Crystal, Symmetry, Case, Method, Remark, Result
Hf2Ni2Al, P4/mbm, +1.6% biaxial strain in the (001) plane, PBEsol, -, density of states within about 0.2 eV of the Fermi level 0.602 states/eV per atom
tetragonal GeSi5TiW2, "I4mm, tetragonal", -, PBE, -, density of states within about 0.2 eV of the Fermi level 0.240 states/eV per atom
tetragonal MnN2Na4S, "P4/mmm, tetragonal", under 1.5 GPa pressure, r²SCAN, -, density of states within about 0.2 eV of the Fermi level 0.235 states/eV per atom
cubic FePbRu2, "Fm-3m, cubic", -, r²SCAN, doubtful, density of states within about 0.2 eV of the Fermi level 0.489 states/eV per atom; spin polarisation near the Fermi level -1.51 %
trigonal SSe3TaW, "P3m1, trigonal", -, PBE, -, density of states within about 0.2 eV of the Fermi level 0.441 states/eV per atom
monoclinic Ge3Ni4Si, "Pm, monoclinic", -1.6% (100) biaxial strain, r²SCAN, -, density of states within about 0.2 eV of the Fermi level 0.266 states/eV per atom
rhombohedral CuZn, "R-3m, rhombohedral", -, PBEsol, -, density of states within about 0.2 eV of the Fermi level 0.273 states/eV per atom
ScInGeS, P3m1, -, LDA, -, density of states within about 0.2 eV of the Fermi level 0.232 states/eV per atom; mean Fermi velocity 2.949 10⁵ m/s
rhombohedral AlMo2SnTi4, "R-3m, rhombohedral", -, optB86b-vdW, -, density of states within about 0.2 eV of the Fermi level 0.539 states/eV per atom
trigonal NiPd, "P-3m1, trigonal", -2% (0001) biaxial strain, PBE, -, density of states within about 0.2 eV of the Fermi level 1.865 states/eV per atom; mean Fermi velocity 2.276 10⁵ m/s; spin polarisation near the Fermi level -71.91 %; largest spin moment on one atom 0.809 μB
Pb2NbZrO6, Fm-3m, -, optB86b-vdW, -, density of states within about 0.2 eV of the Fermi level 0.409 states/eV per atom
orthorhombic BaNiO3Pb, "Imm2, orthorhombic", under 2.5 GPa pressure, PBEsol, doubtful, density of states within about 0.2 eV of the Fermi level 0.423 states/eV per atom